DFT results

With DFT-HSE06, we obtain for tetragonal BaTl4S3 [I4/mcm, no. 140] a calculated band gap of 1.04 eV.